| Crystal | Case | Method | Remark | Segregation energy from a substitutional site in bulk Al (negative if bound) (most stable site) [eV] |
|---|---|---|---|---|
| grain-boundary Ti in fcc Al (Σ19 symmetric tilt, (331) plane, [1-10] axis) | one solute atom per 0.87 nm² | DFT-PBEsol | the same calculation in r2SCAN missed its lab check; may depend on the cell's size | -0.05 |